Compound & System & Method & Transition-state O–C bond length for the bond being broken [Å] & Modulus of the imaginary harmonic frequency of the transition structure on a rigid slab [1/cm] & net Bader charge of the adsorbate at the transition state [e] & ZPE(TS) − ZPE(reactant state) [eV] \\
\hline
HCOOH* → CHOH* + O* on ethylbenzene-precovered Ru(0001) (1.3 molecules/nm²) & 1.59 nm² cell, PhEt: ethylbenzene & rev-vdW-DF2 & 1.80 & 286 & -0.72 & -0.02 \\